adsorbed cyclo-C(CH3)CH2CH2CH2CH2 on the (211) surface of iridium; r2SCAN+rVV10//rev-vdW-DF2 (remark: the same calculation in rev-vdW-DF2 missed its lab check); E_f (vs. CH4(g), H2(g)) 3.49 eV
β-ZrF4(100), reaction Zr* + 4 F* + HCOOH(g) → Zr vacancy + ZrF3(HCOO)(g) + HF(g) at a top Zr atom (originally bonded to 6 F), 1.54 nm² cell; rev-vdW-DF2//r2SCAN+rVV10 (remark: r2SCAN+rVV10 missed its lab check on which materials etch); overall ΔE per removed atom 2.85 eV
monoclinic HfO2 (P21/c), ruthenium substitutional on hafnium (Ru_{Hf}), net magnetization 2 μB (q = 0), 1 μB (q = -1); HSE06; configuration coordinate displacement ΔQ for the 0/-1 transition 1.49 amu^½ Å; largest atom displacement on changing charge state, 0/-1 0.09 Å
gaseous Sn(allyl)Me3, name: (allyl)trimethyltin; ωB97X-D3(BJ); charge on the Sn atom from Hirshfeld population analysis (HPA) 0.51 e; total Hirshfeld charge of the allyl fragment -0.14 e; charge per CH3 ligand (Hirshfeld) -0.13 e
Si vacancy on Ni/Si-terminated δ-Ni2Si(001), most stable bulk-truncated termination; r2SCAN (remark: not checked against measurements; its lowest form is Si vacancy plus Ni vacancy plus Ni adatom; a lower form of the defect may exist; may not be converged with the cell's size; this ideal face wouldn't be stable in equilibrium); effective formation energy E_f,eff at T = 300 °C, referenced to the stoichiometric bulk -0.09 eV
surface reaction N2H4(ads) → 2 NH2(ads) on Mo(110) with 2.3 preadsorbed Cp ligands per nm², cell cross-section 1.75 nm^2; harmonic transition-state theory on r2SCAN+rVV10//rev-vdW-DF2 (remark: the same calculation in rev-vdW-DF2 missed its lab check on clean surfaces' barriers; any barrier to entering the layer is left out); log10 of the reactive sticking probability at 300 °C, assuming no blocking by the layer 0.0
SiMe3(NMe2) adsorbed on dried amorphous SiO2, with strained, exposed Si and 1.4 free OH per nm², adsorbed without dissociation, 0.69/nm²; HSE06-D3//r2SCAN+rVV10 (remark: the same calculation in r2SCAN+rVV10 missed its lab check; one small patch, and a learned potential made the glass; the surface is metastable, as it has a lower form); adsorption energy (negative if bound) -1.85 eV
amorphous In-Zn-O with In:Zn = 5:1, Zn atom (bonded to 5 O at 1.98 to 2.35 Å), sample 1, generated by quenching, no defect introduced; r2SCAN (remark: such values missed their lab check; a learned potential made the glass); ⁶⁷Zn NMR quadrupolar coupling parameter C_Q -16.1 MHz; ηQ 0.67
GaP (F-43m), interstitial Li at the antiphase boundary on (110), after sliding sideways from the ideal structure, charge +1; r2SCAN (VASP) (remark: not checked against measurements); E_seg at the most favorable fault site, negative for attraction to the fault 0.139 eV; ΔE_seg (most favorable site near the fault, negative = segregation favored) -0.012 eV
O/TiN(111) (1 ML in bulk-continuation N sites, 1/3 of the O present as OH), F atom (in C4HF5, which has no bond to the surface; bonded to C; F-C 1.32 Å; one of 4 alike) of reacted hexafluorobutadiene (split into C4HF5 (with H from the slab, with no bond to the surface) and HF (with H from the slab, with no bond to the surface)), 1.08 nm⁻² coverage; r2SCAN+rVV10 (remark: an idealized termination; other products may be lower); height h above the top non-H atom of the adsorbate-free slab 2.4 Å
a bilayer of H-WSTe (S-W-Te from the bottom) on MoSe2 in AbA BcB stacking, sites lettered from the bottom, anions in capitals, strained to a common lattice; r2SCAN+rVV10 (remark: not checked against measurements); interlayer spacing d (between the facing atomic planes) 3.120 Å; electrostatic potential offset between vacuum plateaus (top minus bottom) 1369.7 mV; interlayer shear mode of rigid layers 16.5 1/cm; layer-breathing mode (LBM) frequency for rigid layers 27.6 1/cm; interlayer charge transfer (electrons moved from the lower to the upper layer) 3.47 ×10¹² cm⁻²
H-transfer step from adsorbed Ru(C2H5)Cl3 to the Ru(0001) surface, Ru(C2H5)Cl3* → Ru(C2H4)Cl3* + H*; RPBE//rev-vdW-DF2 (remark: this method puts whole depositions too far uphill); reaction energy with each species adsorbed separately -0.12 eV